Computed values

DFT-r2SCAN run on Cd3Ga2Si2P4S4 (No. 81) finished: volume = 22.0 Å³ per atom